First-principles data

| compound | space group | method | result |
|---|---|---|---|
| InGaSeTe | R3m | r2SCAN+D3(BJ) | E_f -0.54 eV/atom |
| L12 Pt3Zn | - | AM05 | DOS near EF (about ±0.2 eV) 0.897 states/eV per atom |